DFT results

Compound; Space group; Case; measured; Method; Remark; Result
TaPt; P4/mmm; -; -; r²SCAN; -; "density of states within about 0.4 eV of the Fermi level 0.535 states/eV per atom; highest zone-centre vibration of the computed cell 200.8 cm⁻¹"
CaIn2Sb; C2/m; -; -; PBEsol; -; density of states within about 0.4 eV of the Fermi level 0.431 states/eV per atom
monoclinic La2LuY3Bi6; C2/m, monoclinic; -; -; PBEsol; -; "density of states within about 0.4 eV of the Fermi level 0.185 states/eV per atom; shear modulus (Hill average) 30.73 GPa; Young's modulus (Hill average) 78.11 GPa; highest zone-centre vibration of the computed cell 159.1 cm⁻¹; energy of mixing from LaYBi2 and LuYBi2 in the R-3m structure 9.495 meV/atom; Poisson's ratio (Hill average) 0.271"
orthorhombic Sr2Mg2PdPtSi4; C222, orthorhombic; -; -; HSE06; -; "density of states within about 0.4 eV of the Fermi level 0.273 states/eV per atom; highest zone-centre vibration of the computed cell 404.2 cm⁻¹; energy of mixing from SrMgPdSi2 and SrMgPtSi2 in the I-4m2 structure -2.360 meV/atom"
orthorhombic Nb2Ru; Fmmm, orthorhombic; -; -; HSE06; -; density of states within about 0.4 eV of the Fermi level 0.625 states/eV per atom
monoclinic Si4Ge2SnC; Cm, monoclinic; -; -; LDA; -; density of states within about 0.4 eV of the Fermi level 0.191 states/eV per atom
K4Pb2Bi3Sb; Cm; -; -; optB86b-vdW; -; density of states within about 0.4 eV of the Fermi level 0.559 states/eV per atom
LaIn2; Imma; -; -; revTPSS; doubtful: the average over energy may be far from the value at the Fermi level itself, and can even change the other way; density of states within about 0.4 eV of the Fermi level 0.671 states/eV per atom
orthorhombic Ga2AlBi3; Pmm2, orthorhombic; on the lattice of Ga2AlSb3; -; PBEsol; -; density of states within about 0.4 eV of the Fermi level 0.068 states/eV per atom
orthorhombic SrMgPdSi2; F222, orthorhombic; -; -; r²SCAN; -; density of states within about 0.4 eV of the Fermi level 0.331 states/eV per atom
cubic perovskite SrFeO3; Pm-3m; -; ordered moment = 2.7 μB (cubic perovskite, for Fe, 77 K, stoichiometric, helical order); r²SCAN; -; "density of states within about 0.4 eV of the Fermi level 0.162 states/eV per atom; spin polarisation near the Fermi level 11.54 %; largest spin moment on one atom 3.309 μB"
monoclinic PdAuO2; P2/m, monoclinic; -; -; TM; -; density of states within about 0.4 eV of the Fermi level 0.292 states/eV per atom
orthorhombic Ti6Cu2RuZn3; Cmmm, orthorhombic; -; -; PBEsol; -; "density of states within about 0.4 eV of the Fermi level 0.870 states/eV per atom; shear modulus (Hill average) 43.43 GPa; Young's modulus (Hill average) 118.5 GPa; highest zone-centre vibration of the computed cell 283.1 cm⁻¹; energy of mixing from Ti2RuZn and Ti2CuZn in the P4/mmm structure -8.603 meV/atom; Poisson's ratio (Hill average) 0.364"
Zr6InGa2N3; C2/m; -; -; HSE06; -; density of states within about 0.4 eV of the Fermi level 0.324 states/eV per atom
orthorhombic Sr2ZnNi3Si4N2; C222, orthorhombic; -; -; LDA; -; density of states within about 0.4 eV of the Fermi level 0.346 states/eV per atom
tetragonal RuCoNi2Si8; P4/mmm, tetragonal; -; -; LDA; -; density of states within about 0.4 eV of the Fermi level 0.327 states/eV per atom
1T-NbTe2; -; -; -; LDA; -; density of states within about 0.4 eV of the Fermi level 0.612 states/eV per atom
orthorhombic FeB2; Pmmn, orthorhombic; -; -; r²SCAN; -; density of states within about 0.4 eV of the Fermi level 0.319 states/eV per atom
hexagonal CrN; P63mc, hexagonal; -; -; r²SCAN; -; density of states within about 0.4 eV of the Fermi level 0.572 states/eV per atom
monoclinic MgCu2Al; C2/m, monoclinic; -; -; r²SCAN; -; "density of states within about 0.4 eV of the Fermi level 0.222 states/eV per atom; highest zone-centre vibration of the computed cell 333.0 cm⁻¹"
tetragonal Pd3Al; I4/mcm, tetragonal; -; -; BEEF-vdW; -; density of states within about 0.4 eV of the Fermi level 0.560 states/eV per atom
HfTaPt10; C2/m; -; -; vdW-DF; -; density of states within about 0.4 eV of the Fermi level 0.727 states/eV per atom
monoclinic Sn3Si2Ge4C3; Cm, monoclinic; -; -; SG4; -; "density of states within about 0.4 eV of the Fermi level 0.087 states/eV per atom; energy of mixing from SnGe2C and SnSi2C in the R3m structure -35.06 meV/atom"
monoclinic Y5Si2O12; C2/m, monoclinic; -; -; PBEsol; -; "density of states within about 0.4 eV of the Fermi level 0.528 states/eV per atom; shear modulus (Hill average) 81.22 GPa; Young's modulus (Hill average) 211.0 GPa; Poisson's ratio (Hill average) 0.299; longitudinal speed of sound in a polycrystal 7.489 km/s; transverse speed of sound in a polycrystal 4.011 km/s"